| compound | space group | case | functional | remark | spin-up minus spin-down electron count in the atom's Voronoi cell [electrons] |
|---|---|---|---|---|---|
| monoclinic HfO2 | P21/c | La on Hf's site next to N on O's site, charge -1, spin 1/2, on the O site with 4 Hf at a mean 2.20 Å, about C1 symmetry, nucleus: Hf with 6 O at 2.05 to 2.24 Å and 1 N at 2.24 Å, 2.24 Å from the atom with the most spin | DD-PBE0 on HSE06 geometries | this charge is never the stable one | -0.004 |